With r²SCAN+D3, we obtain for trigonal Cl2 Cu3 H6 Mg1 O6 (space group P-3m1, No. 164) a formation energy from the elements of -1.21 eV per atom.